DFT results

polar orthorhombic zirconium dioxide, under uniaxial strain of +0.75% in the [001] direction
functional: DFT (PBE)
longest Zr bond length in the first coordination shell: 2.305 Å
mean strain normal to the load axis: -0.171 %